According to LDA on PBEsol geometries, random substitution of nickel by platinum in NiSi$_{2}$ in Fm$\bar{3}$m (2.9 per 100 lattice sites, or 9% of the Ni sites) has an electronic density of states at the Fermi energy, N(E$_{F}$) of 0.30 states/(eV atom).
According to DFT-r2SCAN, an O atom (bonded to 2 In and 2 Zn; 2.45 Å from the defect) at an O vacancy (charge +2; the missing O was bonded to 1 In and 3 Zn; nearest metals Zn at 2.2 Å, In at 2.3 Å, Zn at 2.3 Å, Zn at 2.5 Å and Zn at 3.3 Å) in non-crystalline In-Zn oxide of metal composition In:Zn = 1:5 (remark: not checked against measurements; a learned potential made the glass; without the cell's charged background, about 0.2 eV higher per unit of positive charge; with the core hole its sign may differ) has an initial-state O 1s core-level shift (CLS) from the mean O binding energy in the defect-free film of 0.08 eV and an O 1s binding energy shift without final-state effects, relative to the same atom in the absence of the defect of 0.31 eV.
According to r²SCAN on HSE06 geometries, a pair made of a Ca atom occupying an Al lattice site and a F atom occupying an O lattice site in α-Al$_{2}$O$_{3}$ (charge +1, spin 1/2, about C1 symmetry, nucleus: O with 4 Al at 1.87 to 2.17 Å and 1 O at 2.12 Å, with the most spin) (remark: in a test radical the isotropic part was over 25% off the all-electron value) has a ¹⁷O hyperfine coupling (A$_{xx}$ + A$_{yy}$ + A$_{zz}$)/3 of -77.9 MHz and an A$_{dip}$(¹⁷O) (A∥ = A$_{iso}$ + 2A_dip) of -72.7 MHz.
At the PBEsol ΔSCF on r²SCAN+rVV10 geometries level, a C atom (in CH3O; bonded to 3 H and O) of reacted MeOH (split into CH3O (on Si) and H (on C)) on bare 4H-SiC(11$\bar{2}$0) (coverage 0.93 per nm²) (remark: other products may be lower) shows a BE(C 1s) relative to E$_{vac}$ of the surface prior to adsorption (single-line experimental calibration) of 291.03 eV and a C 1s BE shift from the substrate signal of 2.93 eV.
At the rev-vdW-DF2//r²SCAN+rVV10 level, the reaction O-InMe(dmp)* + H2O → O-In(OH)(dmp)* + CH4 (co-reactant's ligand exchange; following O-H* + InMe2(dmp) → O-InMe(dmp)* + CH4; the grafted In is bonded to one O and one OH of the surface; dmp = 3-dimethylaminopropyl) on hydroxylated bixbyite In$_{2}$O$_{3}$(111) with 3.4 bridging OH/nm² (1.78 nm² cell) (remark: r2SCAN+rVV10 missed its lab check on barriers; a higher saddle may lie on the way; the barrier may be largely the molecule's release from another site; the saddle covers only part of the step) shows an E$_{a}$ (relative to the adsorbed state) of 1.34 eV, an E$_{TS}$ − E(separated reactants) of 0.35 eV and a barrier for the back reaction of the adsorbed products of 1.32 eV.
At the r²SCAN+rVV10 level, monoclinic P21/c ZrO$_{2}$ (001) sandwiched between O-terminated IrO$_{2}$(100) electrodes under short-circuit conditions (8 cation planes thick, clamped to the polar phase's lattice, twofold axis a along the polar phase's long axis, rutile IrO2 strained to fit the film, single domain, at the narrower of its two interfaces) (remark: not checked against measurements; an electrode reconstructed; the film reconstructed here) shows an area-normalised count of contacts from film oxygen to electrode iridium of 8.8 per nm², a shortest distance from a film oxygen atom to an electrode iridium atom of 1.95 Å, an average O(film)–Ir(electrode) contact distance of 2.06 Å, an area-normalised count of contacts from film zirconium to electrode oxygen of 10.0 per nm², a shortest distance from a film zirconium atom to an electrode oxygen atom of 2.02 Å and an average Zr(film)–O(electrode) contact distance of 2.23 Å.
At the rev-vdW-DF2//r²SCAN+rVV10 level, the reaction ZrI* + F* + SiI4(g) → ZrI2* + SiFI3(g) at a top Zr atom (originally bonded to 6 F) on ZrF$_{4}$ in the amorphous phase (1.39 nm² cell) (remark: not checked against measurements; one site of one small amorphous model) shows a reaction energy of the ligand uptake step of 0.29 eV.
At the TASK level, interstitial O near the interface of SiO2 on the polar faces of 4H-SiC (model 3) (5.6 Å into the 4H-SiC from interface 1, the Si face, (0001), of 4H-SiC against SiO2, bonded to 1 C + 2 Si at charge +2, bonded to 4 Si at charge -2) (remark: one site in one model; one charge is only metastable; its depth differs with its charge; the same calculation in HSE06 missed its lab check) shows a thermodynamic charge-state transition energy (+2/+1) measured from the valence band top of 4H-SiC of -0.47 eV.
At the LAK on r²SCAN geometries level, AlN (space group P63mc) doped with 1.3×10²¹ cm⁻³ In (2.78% of the Al sublattice) (periodic array of neutral dopants, at the undoped r2SCAN lattice, no spin-orbit coupling) (remark: not checked against measurements) shows a VBM energy of the doped crystal relative to the pristine VBM, after alignment at the host cores of 0.018 eV, a valence-band-edge spectral weight after doping of 92 %, a projection of the VBM state onto In of 2.3 %, a conduction-band shift ΔE$_{c}$ relative to the undoped crystal, aligned at the host cores of -0.238 eV, an unfolded spectral weight of the conduction band minimum of 92 % and an In share of the CB edge of 12 %.
According to harmonic transition-state theory on rev-vdW-DF2, the reaction Ir(EtCp)(chd)* → Ir(EtCp)* + chd* on Ir(211) precovered with 5.5 H per nm² (1.82 nm² cell, chd: 1,3-cyclohexadiene) (remark: this method missed its lab check on clean surfaces' barriers; an adsorbate's ring lies on the surface, and has nearly left its metal; DFT didn't follow the whole path; the saddle is mainly another motion than the bond's breaking; may be too fast, as any rise to the separated fragments isn't counted) has a log10 of the forward rate constant in s⁻¹ at 200 °C of -1.4, a log10 of the forward rate constant in s⁻¹ at 300 °C of 1.2 and a log10 of the forward rate constant in s⁻¹ at 400 °C of 3.1.
According to r²SCAN ΔSCF, a Ga atom (neighbours O at 1.82, 1.82, 1.84 and 1.89 Å; nearest metal Ga at 3.03 Å) in non-crystalline Ga-Zn oxide of metal composition Ga:Zn = 1:1 (defect-free, quenched sample 5) (remark: not checked against measurements; a learned potential made the glass) has a Ga 2p core-level shift (CLS) from the mean Ga binding energy in the pristine film of 0.06 eV.
At the G0W0@ωB97X-D3(BJ)//ωB97X-D3(BJ) level, gaseous In(dmae) (name: (2-dimethylaminoethoxo)indium) (remark: not checked against measurements) shows an ionization energy of occupied level 8, counted from the highest, degenerate levels grouped of 13.8 eV, an ionization energy of occupied level 9, counted from the highest, degenerate levels grouped of 14.5 eV, an ionization energy of occupied level 10, counted from the highest, degenerate levels grouped of 15.1 eV, an ionization energy of occupied level 11, counted from the highest, degenerate levels grouped of 16.2 eV, an ionization energy of occupied level 12, counted from the highest, degenerate levels grouped of 16.8 eV and an ionization energy of occupied level 13, counted from the highest, degenerate levels grouped of 19.1 eV.